Simulation summary

P4O8 (C2/c), scheme: MBD, parts: molecules by HSE06+TS (on r2SCAN+D4's structures) -> lattice energy in HSE06+TS 110.7 kJ/mol